Computed values

glassy In2O3, O atom (bonded to 3 In; 1.48 Å from the defect) at an O vacancy holding one H (charge +1; as H on metal; the missing O was bonded to 3 In; nearest metals In at 1.6 Å, In at 2.2 Å, In at 2.4 Å, In at 3.1 Å and In at 3.8 Å) by r2SCAN (remark: such values missed their lab check; a learned potential made the glass; includes a lasting rearrangement of the glass) → ¹⁷O quadrupolar coupling constant C_Q 5.42 MHz, η (EFG) 0.50
amorphous oxide with a metal composition of In:Ga:Zn = 1:3:6, O atom (neighbours Ga at 1.83 Å (which has 4 O), Zn at 2.05 Å (4 O), Zn at 2.20 Å (4 O), In at 2.24 Å (5 O); 3.28 Å from the defect) at an O vacancy (charge +2; the missing O was bonded to 1 Ga and 3 Zn; nearest metals Zn at 2.1 Å, Zn at 2.4 Å, Ga at 2.5 Å, Ga at 2.9 Å and Zn at 3.2 Å) by HSE06 on r2SCAN geometries (remark: such values missed their lab check; a learned potential made the glass; the structure isn't a minimum in HSE06; includes a lasting rearrangement of the glass) → ¹⁷O quadrupolar coupling constant C_Q -2.66 MHz, η (EFG) 0.73
amorphous InGaZnO4 cooled from the melt at 3 K/ps, O atom (bonded to 2 In, 1 Ga and 1 Zn; 2.86 Å from the defect) at interstitial H (charge -1; as H on metal; nearest metals In at 1.9 Å, In at 2.0 Å, Ga at 2.7 Å, Ga at 2.8 Å and Zn at 3.0 Å) by HSE06 on r2SCAN geometries (remark: such values missed their lab check; a learned potential made the glass; usually not the lowest form at this charge) → ¹⁷O quadrupolar coupling constant C_Q 1.91 MHz
amorphous oxide with a metal composition of In:Ga:Zn = 1:1:4, O atom (neighbours Ga at 1.90 Å (which has 5 O), In at 2.10 Å (6 O), Zn at 2.11 Å (4 O), Zn at 2.20 Å (4 O); 2.79 Å from the defect) at an O vacancy (charge 0; the missing O was bonded to 1 Ga and 3 Zn; nearest metals Zn at 1.5 Å, Ga at 1.6 Å, Zn at 2.2 Å, Zn at 2.6 Å and Zn at 2.8 Å) by r2SCAN (remark: such values missed their lab check; a learned potential made the glass; includes a lasting rearrangement of the glass) → ¹⁷O quadrupolar coupling constant C_Q 3.39 MHz, η (EFG) 0.79
amorphous oxide with a metal composition of In:Ga:Zn = 1:1:2, O atom (bonded to 1 In and 3 Zn; 3.71 Å from the defect) at an O vacancy (charge +2; the missing O was bonded to 1 In, 1 Ga and 2 Zn; nearest metals Zn at 1.8 Å, In at 2.3 Å, Zn at 2.5 Å, Zn at 3.0 Å and Ga at 3.1 Å) by LAK on r2SCAN geometries (remark: such values missed their lab check; a learned potential made the glass; includes a lasting rearrangement of the glass) → ¹⁷O quadrupolar coupling constant C_Q -2.37 MHz
amorphous In-Ga oxide (In:Ga = 1:1), O atom (bonded to 2 In and 1 Ga at 1.82 to 2.16 Å), defect-free, quenched sample 2 by HSE06 on r2SCAN geometries (remark: such values missed their lab check; a learned potential made the glass) → ¹⁷O quadrupolar coupling constant C_Q 5.34 MHz
amorphous In-Ga oxide (In:Ga = 1:5), O atom (bonded to 1 In and 2 Ga; 3.02 Å from the defect) at an O vacancy holding one H (charge -1; as H on metal; the missing O was bonded to 3 Ga; nearest metals Ga at 1.9 Å, Ga at 2.0 Å, Ga at 2.6 Å, Ga at 3.2 Å and Ga at 3.4 Å) by LAK on r2SCAN geometries (remark: such values missed their lab check; a learned potential made the glass; metals trap two of the electrons, and in HSE06 such forms are almost never as stable as charge +1) → ¹⁷O quadrupolar coupling constant C_Q 5.07 MHz
amorphous In-Ga-Zn oxide (In:Ga:Zn = 1:2:1), O atom (neighbours Ga at 1.79 Å (which has 4 O), Zn at 1.92 Å (4 O), In at 2.13 Å (5 O); 2.84 Å from the defect) at an O vacancy holding one H (charge +1; as H on metal; the missing O was bonded to 2 In and 1 Ga; nearest metals In at 2.0 Å, In at 2.1 Å, Ga at 3.0 Å, In at 3.3 Å and Zn at 3.3 Å) by r2SCAN (remark: such values missed their lab check; a learned potential made the glass) → ¹⁷O quadrupolar coupling constant C_Q 5.63 MHz, η (EFG) 0.21
amorphous oxide with a metal composition of In:Ga:Zn = 3:1:2, O atom (bonded to 3 In and 1 Zn; 3.56 Å from the defect) at an O vacancy (charge +2; the missing O was bonded to 3 In and 1 Zn; nearest metals Zn at 1.9 Å, In at 1.9 Å, In at 2.6 Å, In at 2.9 Å and In at 3.0 Å) by HSE06 on r2SCAN geometries (remark: such values missed their lab check; a learned potential made the glass; the sign means little, as η is near 1) → ¹⁷O quadrupolar coupling constant C_Q 2.34 MHz
amorphous indium zinc oxide with an atomic In:Zn ratio of 1:1, O atom (bonded to 2 In and 2 Zn; 3.35 Å from the defect) at interstitial H (charge -1; as a hydroxyl; nearest metals Zn at 2.7 Å, In at 2.7 Å, In at 2.8 Å, Zn at 2.8 Å and In at 3.0 Å) by HSE06 on r2SCAN geometries (remark: such values missed their lab check; a learned potential made the glass; it may ionize in a larger cell; metals trap two of the electrons, and in HSE06 such forms are almost never as stable as charge +1; includes a lasting rearrangement of the glass) → ¹⁷O quadrupolar coupling constant C_Q 1.87 MHz
amorphous oxide with a metal composition of In:Ga:Zn = 3:2:1, O atom (bonded to 3 In; 3.45 Å from the defect) at interstitial H (charge -1; as H on metal; nearest metals In at 1.7 Å, In at 2.0 Å, Ga at 2.6 Å, Ga at 2.7 Å and Ga at 3.5 Å) by HSE06 on r2SCAN geometries (remark: such values missed their lab check; a learned potential made the glass; usually not the lowest form at this charge) → ¹⁷O quadrupolar coupling constant C_Q 5.64 MHz
amorphous oxide with a metal composition of In:Ga:Zn = 2:1:1, O atom (bonded to 3 In; to 4 In without the defect; 2.96 Å from the defect) at interstitial H (charge -1; as a hydroxyl; nearest metals In at 2.6 Å, In at 2.6 Å, Ga at 2.6 Å, In at 3.0 Å and In at 3.1 Å) by HSE06 on r2SCAN geometries (remark: such values missed their lab check; a learned potential made the glass; it may ionize in a larger cell; metals trap two of the electrons, and in HSE06 such forms are almost never as stable as charge +1; includes a lasting rearrangement of the glass) → ¹⁷O quadrupolar coupling constant C_Q 4.87 MHz